Simulation summary

## Li-Mg-In compound LiMg2In2 [Cmmm, orthorhombic]
r2SCAN, from the optical spectrum results
plasma energy of the free electrons: 6.76 eV

## Li3Pb4 [P4/mmm]
r2SCAN, from the optical spectrum results
plasma energy of the free electrons: 9.05 eV